With LC-ωPBE, we obtain for a near-interface Ge dangling-bond defect backed by one Ge and two Si at SiO2 on relaxed Si0.75Ge0.25(001) (0.9 Å into the Si0.75Ge0.25 from interface 1, total charge 0, reaction: Ge• + NH3 → Ge-NH2 + H) (remark: one path at one site in one model; the bonds that change differ from those named; the released atom ends up bonded, not free; not checked against measurements) an apparent activation energy relative to the separated neutral dangling bond and gas-phase NH3 of 1.42 eV and an energy of the final state with respect to the neutral dangling bond plus free NH3 of 1.27 eV.